DFT results

CaNiF6 (R-3) was studied in DFT (r2SCAN), where its shear modulus (Hill average) equals 18.73 GPa, its Young's modulus (Hill average) equals 47.10 GPa, its elastic constant C11 equals 54.76 GPa, its elastic constant C12 equals 9.57 GPa and its elastic constant C13 equals 25.40 GPa.
CrCu4 (I4/m) was studied in SevenNet-l3i5 (machine-learned potential), where its shear modulus (Hill average) equals 35.39 GPa, its Young's modulus (Hill average) equals 97.36 GPa, its elastic constant C11 equals 169.8 GPa, its elastic constant C12 equals 110.3 GPa, its elastic constant C13 equals 114.3 GPa and its elastic constant C33 equals 154.9 GPa.
Ni8Ag (I4/mmm) was studied in EAM (force field), where its shear modulus (Hill average) equals 64.31 GPa, its Young's modulus (Hill average) equals 168.3 GPa, its elastic constant C11 equals 243.2 GPa, its elastic constant C12 equals 70.25 GPa, its elastic constant C13 equals 123.0 GPa and its elastic constant C33 equals 200.6 GPa.
MgScS2 (R-3m) was studied in PET-OMAD-S (machine-learned potential), where its shear modulus (Hill average) equals 49.82 GPa, its Young's modulus (Hill average) equals 125.6 GPa, its elastic constant C11 equals 147.1 GPa, its elastic constant C12 equals 52.32 GPa, its elastic constant C13 equals 61.14 GPa and its elastic constant C33 equals 145.1 GPa.
ZrCrSb (Pnma) was studied in MACE-MPA-0 (machine-learned potential), where its shear modulus (Hill average) equals 32.28 GPa, its Young's modulus (Hill average) equals 88.18 GPa, its Poisson's ratio (Hill average) equals 0.366, its longitudinal speed of sound in a polycrystal equals 4.529 km/s, its transverse speed of sound in a polycrystal equals 2.084 km/s and its elastic Debye temperature equals 258.7 K.
Within DFT-PBEsol, K2NaTa3O9 (P-3m1) is found to have a shear modulus (Hill average) of 124.1 GPa, a Young's modulus (Hill average) of 309.7 GPa, an elastic constant C11 of 362.5 GPa, an elastic constant C12 of 109.9 GPa and an elastic constant C13 of 142.8 GPa.
AlTeF (P-1) was studied in PET-MAD-S 1.6+D3(BJ) (machine-learned potential), where its shear modulus (Hill average) equals 13.82 GPa, its Young's modulus (Hill average) equals 34.39 GPa and its Poisson's ratio (Hill average) equals 0.244.
Within PET-OMat-S (machine-learned potential), Rb2TeCl4I2 (I4/m) is found to have a shear modulus (Hill average) of 3.24 GPa, a Young's modulus (Hill average) of 8.12 GPa, an elastic constant C11 of 9.45 GPa, an elastic constant C12 of 1.97 GPa, an elastic constant C13 of 4.07 GPa and an elastic constant C33 of 11.46 GPa.
MnPtCu2 (P4/mmm) was studied in PET-OMat-S (machine-learned potential), where its shear modulus (Hill average) equals 61.79 GPa, its Young's modulus (Hill average) equals 163.2 GPa, its elastic constant C11 equals 202.6 GPa, its elastic constant C12 equals 133.8 GPa, its elastic constant C13 equals 123.4 GPa and its elastic constant C33 equals 198.2 GPa.
Within DFT (r2SCAN), Ga2BP2As (I-4m2) (on the lattice of Al2BP2As) is found to have a shear modulus (Hill average) of 67.21 GPa, a Young's modulus (Hill average) of 163.3 GPa, an elastic constant C11 of 191.9 GPa, an elastic constant C12 of 29.75 GPa and an elastic constant C13 of 58.34 GPa.
WPt5 (P-62m) was studied in PET-OMAD-S (machine-learned potential), where its shear modulus (Hill average) equals 75.02 GPa, its Young's modulus (Hill average) equals 206.4 GPa, its elastic constant C11 equals 390.2 GPa, its elastic constant C12 equals 233.7 GPa, its elastic constant C13 equals 202.9 GPa and its elastic constant C33 equals 435.6 GPa.
Within SevenNet-l3i5 (machine-learned potential), RbKHgSb (P-6m2) is found to have a shear modulus (Hill average) of 4.49 GPa, a Young's modulus (Hill average) of 12.22 GPa, an elastic constant C11 of 20.51 GPa, an elastic constant C12 of 14.81 GPa, an elastic constant C13 of 10.88 GPa and an elastic constant C33 of 19.10 GPa.
Within PET-OMAD-S (machine-learned potential), Ga2Al2BSb5 (R3m) is found to have a shear modulus (Hill average) of 29.06 GPa, a Young's modulus (Hill average) of 74.10 GPa, an elastic constant C11 of 94.69 GPa, an elastic constant C12 of 33.30 GPa, an elastic constant C13 of 31.53 GPa and an elastic constant C33 of 113.3 GPa.
CoNi2In3 (P4/mmm) was studied in SevenNet-0 (machine-learned potential), where its shear modulus (Hill average) equals 13.17 GPa, its Young's modulus (Hill average) equals 38.23 GPa, its elastic constant C11 equals 136.9 GPa, its elastic constant C12 equals 132.0 GPa, its elastic constant C13 equals 130.6 GPa and its elastic constant C33 equals 134.9 GPa.
Within PET-MAD-S 1.6 (machine-learned potential), Zr3VAu2 (Cm) (remark: doubtful: it relaxed to a cell whose proportions differ from the given one's by over 8%) is found to have a shear modulus (Hill average) of 43.26 GPa, a Young's modulus (Hill average) of 115.2 GPa, a Poisson's ratio (Hill average) of 0.332, a longitudinal speed of sound in a polycrystal of 4.092 km/s, a transverse speed of sound in a polycrystal of 2.052 km/s and an elastic Debye temperature of 255.2 K.
Within DFT-PBEsol, ordered CuIn0.5Ga0.5O2 (R-3m) is found to have a shear modulus (Hill average) of 44.08 GPa, a Young's modulus (Hill average) of 120.2 GPa, an elastic constant C11 of 188.2 GPa, an elastic constant C12 of 86.73 GPa and an elastic constant C13 of 111.9 GPa.
K5Co2S4Br (I4mm) was studied in PET-OMat-S (machine-learned potential), where its shear modulus (Hill average) equals 12.51 GPa, its Young's modulus (Hill average) equals 32.37 GPa, its Poisson's ratio (Hill average) equals 0.294, its longitudinal speed of sound in a polycrystal equals 4.062 km/s, its transverse speed of sound in a polycrystal equals 2.194 km/s and its elastic Debye temperature equals 240.7 K.
Within SevenNet-0+D3(BJ) (machine-learned potential), Hg4Sn4PNAs6 (P1) is found to have a shear modulus (Hill average) of 8.91 GPa, a Young's modulus (Hill average) of 25.19 GPa, a Poisson's ratio (Hill average) of 0.413, a longitudinal speed of sound in a polycrystal of 2.920 km/s, a transverse speed of sound in a polycrystal of 1.124 km/s and an elastic Debye temperature of 128.0 K.
Fr2KAlCl6 (Fm-3m) was studied in DFT-PBEsol, where its shear modulus (Hill average) equals 10.50 GPa, its Young's modulus (Hill average) equals 27.01 GPa, its elastic constant C11 equals 43.93 GPa, its elastic constant C12 equals 9.66 GPa and its elastic constant C44 equals 7.48 GPa.
Within SevenNet-l3i5 (machine-learned potential), MgHfNi4 (F-43m) is found to have a shear modulus (Hill average) of 57.31 GPa, a Young's modulus (Hill average) of 155.6 GPa, an elastic constant C11 of 239.6 GPa, an elastic constant C12 of 152.7 GPa, an elastic constant C44 of 68.96 GPa and a Poisson's ratio (Hill average) of 0.357.
ordered Cd0.2Zn0.8S0.6Te0.4 (Imm2) was studied in PET-OMAD-S (machine-learned potential), where its shear modulus (Hill average) equals 24.06 GPa, its Young's modulus (Hill average) equals 63.67 GPa, its Poisson's ratio (Hill average) equals 0.323, its longitudinal speed of sound in a polycrystal equals 4.246 km/s, its transverse speed of sound in a polycrystal equals 2.170 km/s and its elastic Debye temperature equals 252.4 K.
Within SevenNet-l3i5 (machine-learned potential), NaBe4As3 (R-3m) is found to have a shear modulus (Hill average) of 20.79 GPa, a Young's modulus (Hill average) of 56.26 GPa, an elastic constant C11 of 113.7 GPa, an elastic constant C12 of 50.08 GPa, an elastic constant C13 of 39.30 GPa and an elastic constant C33 of 94.11 GPa.
Within EAM (force field), Co3AuNi4 (Cm) is found to have a shear modulus (Hill average) of 57.75 GPa, a Young's modulus (Hill average) of 155.1 GPa, a Poisson's ratio (Hill average) of 0.343, a longitudinal speed of sound in a polycrystal of 4.754 km/s, a transverse speed of sound in a polycrystal of 2.323 km/s and an elastic Debye temperature of 341.2 K.
V3Mn5Co3Zn (P3m1) was studied in SevenNet-l3i5 (machine-learned potential), where its shear modulus (Hill average) equals 69.68 GPa, its Young's modulus (Hill average) equals 186.6 GPa, its elastic constant C11 equals 298.4 GPa, its elastic constant C12 equals 129.7 GPa, its elastic constant C13 equals 144.9 GPa and its elastic constant C33 equals 303.8 GPa.
RhTeBr (P3m1) was studied in r²SCAN+rVV10, where its shear modulus (Hill average) equals 16.45 GPa, its Young's modulus (Hill average) equals 42.41 GPa, its elastic constant C11 equals 101.3 GPa, its elastic constant C12 equals 35.29 GPa and its elastic constant C13 equals 17.13 GPa.
Within DFT-PBEsol, Rh8Al5Ga3 (R3) is found to have a shear modulus (Hill average) of 82.50 GPa, a Young's modulus (Hill average) of 217.0 GPa, an energy relative to the P1 order with 58% unlike pairs of -0.430 meV/atom, a Poisson's ratio (Hill average) of 0.315, a longitudinal speed of sound in a polycrystal of 5.883 km/s and a transverse speed of sound in a polycrystal of 3.056 km/s.
Within PET-OMat-S (machine-learned potential), Mn2IrCo2PdGa2 (P-4m2) is found to have a shear modulus (Hill average) of 70.24 GPa, a Young's modulus (Hill average) of 184.7 GPa, an elastic constant C11 of 289.7 GPa, an elastic constant C12 of 66.28 GPa, an elastic constant C13 of 141.6 GPa and an elastic constant C33 of 217.5 GPa.
Li2TeCl6 (P-31c) was studied in PET-OMat-S+D3(BJ) (machine-learned potential), where its shear modulus (Hill average) equals 13.67 GPa, its Young's modulus (Hill average) equals 34.09 GPa, its highest zone-centre vibration of the computed cell equals 358.3 cm⁻¹, its energy relative to the P-31m order with 67% unlike pairs equals -0.778 meV/atom and its Poisson's ratio (Hill average) equals 0.247.
PbSnSTe (P2/m) was studied in PET-OMAD-S (machine-learned potential), where its shear modulus (Hill average) equals 23.72 GPa, its Young's modulus (Hill average) equals 60.87 GPa, its Poisson's ratio (Hill average) equals 0.283, its longitudinal speed of sound in a polycrystal equals 3.318 km/s, its transverse speed of sound in a polycrystal equals 1.826 km/s and its elastic Debye temperature equals 198.8 K.
LiSc4Co2 (R-3m) was studied in PET-OMat-S (machine-learned potential), where its shear modulus (Hill average) equals 18.48 GPa, its Young's modulus (Hill average) equals 51.13 GPa, its elastic constant C11 equals 97.74 GPa, its elastic constant C12 equals 51.59 GPa, its elastic constant C13 equals 67.80 GPa and its elastic constant C33 equals 91.24 GPa.
Within PET-MAD-S 1.6 (machine-learned potential), TiIr2 (Cmmm) is found to have a shear modulus (Hill average) of 147.0 GPa, a Young's modulus (Hill average) of 368.3 GPa, a Poisson's ratio (Hill average) of 0.253, a longitudinal speed of sound in a polycrystal of 5.197 km/s, a transverse speed of sound in a polycrystal of 2.989 km/s and an elastic Debye temperature of 404.9 K.
Cr8Os (I4/mmm) was studied in PET-OMat-S (machine-learned potential), where its shear modulus (Hill average) equals 117.0 GPa, its Young's modulus (Hill average) equals 297.8 GPa, its elastic constant C11 equals 397.9 GPa, its elastic constant C12 equals 133.2 GPa, its elastic constant C13 equals 122.0 GPa and its elastic constant C33 equals 409.6 GPa.